First-principles data

According to MACE-MPA-0 (machine-learned potential), monoclinic Cd2SiMoO7 (Cm) (-3% uniaxial strain along [010]) has a strain energy Es of 2.138 meV/atom and a uniaxial tensile stress (negative in compression) of -1.574 GPa.
According to LDA, cubic AlSb (F-43m) (-2% uniaxial strain along [111]) has a strain energy Es of 3.370 meV/atom and a uniaxial tensile stress (negative in compression) of -1.907 GPa.
According to SCAN, CdSe (Fm-3m) (+2.4% uniaxial strain along [111]) has a strain energy Es of 3.352 meV/atom and a uniaxial tensile stress (negative in compression) of 2.171 GPa.
At the MACE-MPA-0 (machine-learned potential) level, rhombohedral InGa2AlO6 (R3) (-3% uniaxial strain along [1-100]) shows a strain energy Es of 7.367 meV/atom and a uniaxial tensile stress (negative in compression) of -7.728 GPa.
At the PBEsol+D3 level, trigonal NaLiS2 (P3m1) (+1.5% biaxial strain in the (0001) plane, other dimensions held) shows a strain energy Es of 2.278 meV/atom and a mean in-plane stress (negative in compression) of 1.259 GPa.
At the EAM (force field) level, orthorhombic CuCo2Ni (Pmm2) (+1.12% shear strain between [100] and [001]) shows a strain energy Es of 0.279 meV/atom and a σ_shear of 0.707 GPa.
According to PBE, fluorite CdF2 (+0.8% biaxial strain in the (111) plane) has a strain energy Es of 0.309 meV/atom and a mean in-plane stress (negative in compression) of 0.664 GPa.
At the PET-MAD-S 1.6 (machine-learned potential) level, tetragonal PbSiGe2 (P-4m2) (+0.5% biaxial strain in the (001) plane) shows a strain energy Es of 0.370 meV/atom and a mean in-plane stress (negative in compression) of 0.450 GPa.